## SiO2 on Si(001) under 1.5% biaxial tension, Si atom (bonded to 1 H at 1.60 Å and 3 Si at 2.33 to 2.35 Å; bonded to the added H; 7.3 Å into the Si from the interface) at interstitial H (charge +1; 8.2 Å into the Si from the interface) in a stack
HSE06 ΔSCF results
remark: atoms' shifts narrowly missed their lab check; one small model of the interface; the frozen core made Si's shifts 12% too large in test molecules
Si 2p binding energy shift with respect to the average in the interior of defect-free silicon: 1.06 eV